amorphous InGaZnO₄, O atom (bonded to 2 Ga and 1 Zn; 3.39 Å from the defect) at an O vacancy (charge +2; the missing O was bonded to 1 In and 2 Zn; nearest metals In at 2.2 Å, Zn at 2.4 Å, Zn at 2.5 Å, Ga at 2.7 Å and Ga at 2.8 Å)
functional: LAK on r2SCAN geometries
remark: such values missed their lab check; a learned potential made the glass
C_Q(¹⁷O): 5.79 MHz